[DFT-LDA] Cs2ScAlTe4 (C2): computed energy gap = 1.75 eV
[HSE06 hybrid DFT] SrCO3 (R3m, No. 160), (11-20) biaxial strain, ε = -0.75%: computed energy gap = 6.30 eV
[HISS] AlCuBaSi2 (I-4m2, No. 119): computed energy gap = 0.00 eV
[HSE06 hybrid DFT] SrCa2SSe2 (Immm), -2.4% biaxial strain in the (001) plane: computed energy gap = 2.83 eV
[HISS] AlCuSSe (Cc, No. 9): computed energy gap = 3.29 eV
[DSH] NaPS2 (C2/c, No. 15), constrained to the NaAsS2 lattice: computed energy gap = 2.05 eV
[HSE06 hybrid DFT] Hf2IrAl3 (R-3m): computed energy gap = 0.00 eV
[HSE06 hybrid DFT] L12 MnPt3 (Pm-3m), -1% biaxial strain in the (111) plane: computed energy gap = 0.00 eV